DFT-r2SCAN predicts that an O atom (bonded to 2 Ga and 1 Zn; to 1 In, 2 Ga and 1 Zn without the defect; 2.86 Å from the defect) at an O vacancy (charge +2; the missing O was bonded to 1 In, 1 Ga and 1 Zn; nearest metals Ga at 2.4 Å, In at 2.5 Å, Zn at 2.6 Å, Ga at 2.8 Å and Zn at 3.3 Å) in InGaZnO4 (amorphous, low density, 5.24 g/cm³) (remark: not checked against measurements; a learned potential made the glass; without the cell's charged background, about 0.2 eV higher per unit of positive charge; with the core hole its sign may differ) has an initial-state O 1s binding-energy shift (relative to its element's mean in the defect-free film) of 0.89 eV and an initial-state O 1s binding-energy shift (relative to the same atom without the defect) of 0.18 eV.
DFT-r2SCAN predicts that an O atom (bonded to 1 Ga and 3 Zn; to 1 Ga and 2 Zn without the defect; 2.76 Å from the defect) at an O vacancy with one H 3.9 Å away (charge -1; as H on metal; the missing O was bonded to 3 Ga; the metals nearest to the vacant site are Ga at 1.3 Å, Ga at 1.5 Å, Zn at 1.8 Å, Zn at 3.2 Å and Zn at 3.3 Å) in non-crystalline Ga-Zn oxide of metal composition Ga:Zn = 1:1 (remark: not checked against measurements; a learned potential made the glass; metals trap two of the electrons; without the cell's charged background, about 0.2 eV higher per unit of positive charge; with the core hole its sign may differ) has an initial-state O 1s binding-energy shift (relative to its element's mean in the defect-free film) of -0.16 eV and an initial-state O 1s binding-energy shift (relative to the same atom without the defect) of -0.30 eV.
DFT-r2SCAN predicts that an O atom (bonded to 1 In and 2 Ga; 3.83 Å from the defect) at interstitial H (charge -1; as H on metal; nearest metals In at 1.8 Å, Ga at 2.9 Å, Ga at 3.0 Å, Ga at 3.2 Å and Ga at 3.3 Å) in non-crystalline In-Ga oxide of metal composition In:Ga = 1:1 (remark: not checked against measurements; a learned potential made the glass; usually not the lowest form at this charge; without the cell's charged background, about 0.2 eV higher per unit of positive charge; with the core hole its sign may differ) has an initial-state O 1s binding-energy shift (relative to its element's mean in the defect-free film) of 0.08 eV and an initial-state O 1s binding-energy shift (relative to the same atom without the defect) of -0.15 eV.
DFT-r2SCAN predicts that an O atom (bonded to 3 Ga; to 4 Ga without the defect; 3.62 Å from the defect) at an O vacancy (charge +2; the missing O was bonded to 2 Ga; nearest metals Ga at 2.5 Å, Ga at 2.9 Å, Ga at 3.2 Å, Ga at 3.4 Å and Ga at 3.6 Å) in am-Ga2O3 (remark: not checked against measurements; a learned potential made the glass; includes a lasting rearrangement of the glass; without the cell's charged background, about 0.2 eV higher per unit of positive charge; with the core hole its sign may differ) has an initial-state O 1s binding-energy shift (relative to its element's mean in the defect-free film) of -0.57 eV and an initial-state O 1s binding-energy shift (relative to the same atom without the defect) of -0.32 eV.
DFT-r2SCAN predicts that an O atom (bonded to 3 Ga; 2.56 Å from the defect) at an O vacancy (charge +2; the missing O was bonded to 2 In and 1 Ga; nearest metals Ga at 2.0 Å, In at 2.1 Å, In at 2.5 Å, In at 3.0 Å and In at 3.2 Å) in non-crystalline In-Ga oxide of metal composition In:Ga = 1:2 (remark: not checked against measurements; a learned potential made the glass; without the cell's charged background, about 0.2 eV higher per unit of positive charge; with the core hole its sign may differ) has an initial-state O 1s binding-energy shift (relative to its element's mean in the defect-free film) of 0.46 eV and an initial-state O 1s binding-energy shift (relative to the same atom without the defect) of 0.26 eV.
DFT-r2SCAN predicts that an O atom (bonded to 2 In and 1 Ga; 3.80 Å from the defect) at interstitial H (charge -1; as a hydroxyl; nearest metals Ga at 2.5 Å, In at 2.6 Å, In at 2.7 Å, Ga at 2.8 Å and In at 3.5 Å) in non-crystalline In-Ga oxide of metal composition In:Ga = 2:1 (remark: not checked against measurements; a learned potential made the glass; it may ionize in a larger cell; metals trap two of the electrons, and in HSE06 such forms are almost never as stable as charge +1; without the cell's charged background, about 0.2 eV higher per unit of positive charge; with the core hole its sign may differ) has an initial-state O 1s binding-energy shift (relative to its element's mean in the defect-free film) of -0.10 eV and an initial-state O 1s binding-energy shift (relative to the same atom without the defect) of 0.15 eV.
DFT-r2SCAN gives an O atom (bonded to 3 Ga; 3.03 Å from the defect) at an O vacancy with one H 2.5 Å away (charge -1; as H on metal; the missing O was bonded to 2 Ga and 1 Zn; the metals nearest to the vacant site are Ga at 1.4 Å, Zn at 1.6 Å, Ga at 2.9 Å, Ga at 3.4 Å and Zn at 3.4 Å) in amorphous phase of In-Ga-Zn-O with 2:3:1 cation stoichiometry (remark: not checked against measurements; a learned potential made the glass; metals trap two of the electrons, and in HSE06 such forms are almost never as stable as charge +1; without the cell's charged background, about 0.2 eV higher per unit of positive charge; with the core hole its sign may differ) an initial-state O 1s binding-energy shift (relative to its element's mean in the defect-free film) of -0.21 eV and an initial-state O 1s binding-energy shift (relative to the same atom without the defect) of -0.50 eV.
DFT-r2SCAN gives an O atom (bonded to 1 In and 2 Ga; 3.64 Å from the defect) at interstitial H (charge -1; as a hydroxyl; nearest metals Ga at 2.4 Å, Ga at 2.4 Å, In at 3.0 Å, In at 3.0 Å and Zn at 3.3 Å) in amorphous phase of In-Ga-Zn-O with 3:1:1 cation stoichiometry (remark: not checked against measurements; a learned potential made the glass; metals trap two of the electrons, and in HSE06 such forms are almost never as stable as charge +1; includes a lasting rearrangement of the glass; without the cell's charged background, about 0.2 eV higher per unit of positive charge; with the core hole its sign may differ) an initial-state O 1s binding-energy shift (relative to its element's mean in the defect-free film) of 0.13 eV and an initial-state O 1s binding-energy shift (relative to the same atom without the defect) of -0.07 eV.
DFT-r2SCAN gives an O atom (bonded to 3 Ga; 3.30 Å from the defect) at an O vacancy holding two H (charge +2; as one H on metal and a hydroxyl; the missing O was bonded to 3 Ga; nearest metals Ga at 1.8 Å, Ga at 1.8 Å, Ga at 2.5 Å, Ga at 3.3 Å and Ga at 3.4 Å) in amorphous Ga-Zn oxide (Ga:Zn = 5:1) (remark: not checked against measurements; a learned potential made the glass; without the cell's charged background, about 0.2 eV higher per unit of positive charge; with the core hole its sign may differ) an initial-state O 1s binding-energy shift (relative to its element's mean in the defect-free film) of 0.83 eV and an initial-state O 1s binding-energy shift (relative to the same atom without the defect) of 0.03 eV.
DFT-r2SCAN gives an O atom (bonded to 1 In, 1 Ga and 1 Zn; 3.88 Å from the defect) at an O vacancy holding one H (charge +1; as H on metal; the missing O was bonded to 2 Ga and 1 Zn; nearest metals Ga at 1.9 Å, Ga at 1.9 Å, Zn at 2.3 Å, Zn at 3.6 Å and Zn at 3.7 Å) in amorphous phase of In-Ga-Zn-O with 1:4:1 cation stoichiometry (remark: not checked against measurements; a learned potential made the glass; without the cell's charged background, about 0.2 eV higher per unit of positive charge; with the core hole its sign may differ) an initial-state O 1s binding-energy shift (relative to its element's mean in the defect-free film) of -0.85 eV and an initial-state O 1s binding-energy shift (relative to the same atom without the defect) of -0.07 eV.
DFT-r2SCAN predicts that an O atom (bonded to 2 In and 1 Zn; to 3 In and 1 Zn without the defect; 2.89 Å from the defect) at an O vacancy holding one H (charge -1; as H on metal; the missing O was bonded to 1 In and 2 Zn; nearest metals Zn at 1.9 Å, Zn at 2.0 Å, In at 2.4 Å, In at 2.7 Å and Zn at 2.8 Å) in amorphous phase of In-Ga-Zn-O with 5:1:6 cation stoichiometry (remark: not checked against measurements; a learned potential made the glass; metals trap two of the electrons, and in HSE06 such forms are almost never as stable as charge +1; without the cell's charged background, about 0.2 eV higher per unit of positive charge; with the core hole its sign may differ) has an initial-state O 1s binding-energy shift (relative to its element's mean in the defect-free film) of 0.18 eV and an initial-state O 1s binding-energy shift (relative to the same atom without the defect) of 0.10 eV.
DFT-r2SCAN gives an O atom (neighbours Ga at 1.89 Å (which has 5 O), Ga at 1.93 Å (5 O), Zn at 1.95 Å (4 O), Zn at 2.38 Å (4 O); 3.98 Å from the defect) at an O vacancy holding two H (charge 0; as two H on metals; the missing O was bonded to 2 Ga and 1 Zn; nearest metals Zn at 1.7 Å, Ga at 2.3 Å, Ga at 2.3 Å, Zn at 3.4 Å and Ga at 3.4 Å) in non-crystalline Ga-Zn oxide of metal composition Ga:Zn = 1:2 (remark: not checked against measurements; a learned potential made the glass; with the core hole its sign may differ) an initial-state O 1s binding-energy shift (relative to its element's mean in the defect-free film) of 0.18 eV and an initial-state O 1s binding-energy shift (relative to the same atom without the defect) of 0.41 eV.